Computed values

r2SCAN+rVV10 run on monolayer α-In₂Se₃-type AlGaTe₃ whose planes run Te, Al, Te, Ga, Te from the bottom, AbCaB structure with sixfold metals and centred central anion on the polar form's lattice, measured from the polar form whose fourfold metal lies below (remark: not checked against measurements; the gap closes away from the polar form, so it's sensitive to the k-mesh; the polar form is unstable) finished: ΔE relative to the polar phase = 208.32 meV per 5-atom cell
PBEsol run on α-In₂Se₃-type AlGaSe₂Te monolayer, atomic planes Se/Al/Te/Ga/Se from bottom to top, energy zero: polar form, fourfold metal down, structure: AbCaB, sixfold metals, middle anion centred, lattice relaxed for this structure (remark: not checked against measurements; rough, as the gap is nearly or fully closed; the gap closes away from the polar form, so it's sensitive to the k-mesh; the polar form is unstable) finished: ΔE relative to the polar phase = -253.66 meV per 5-atom cell
PBEsol run on α-In₂Se₃-type monolayer Ga₂Se₂Te (Se-Ga-Te-Ga-Se, bottom to top), octahedral-metal form with centred middle anion (AbCaB), at the polar phase's lattice (remark: not checked against measurements; rough, as the gap is nearly or fully closed; the gap closes away from the polar form, so it's sensitive to the k-mesh; the polar form is unstable) finished: ΔE relative to the polar phase = 58.67 meV per 5-atom cell
r2SCAN run on α-In₂Se₃-type AlGaSeTe₂ monolayer, atomic planes Te/Al/Se/Ga/Te from bottom to top, the polar form is the one with its fourfold metal below, in a form with both metals fourfold, on its own relaxed lattice (remark: not checked against measurements; the gap closes away from the polar form, so it's sensitive to the k-mesh; the polar form is unstable) finished: ΔE relative to the polar phase = -214.84 meV per 5-atom cell
PBEsol run on α-In₂Se₃-structured Ga₂Se₃ single layer, at -1% biaxial strain, in a form with sixfold metals and the middle anion off-centre, on the polar form's lattice (remark: not checked against measurements; the gap closes away from the polar form, so it's sensitive to the k-mesh) finished: ΔE relative to the polar phase = 104.34 meV per 5-atom cell
LDA run on α-In₂Se₃-type GaInSe₂Te monolayer, atomic planes Se/Ga/Te/In/Se from bottom to top, energy zero: polar form, fourfold metal down, structure: AbCaB, sixfold metals, middle anion centred, lattice relaxed for this structure (remark: not checked against measurements; rough, as the gap is nearly or fully closed; the gap closes away from the polar form, so it's sensitive to the k-mesh) finished: ΔE relative to the polar phase = 56.84 meV per 5-atom cell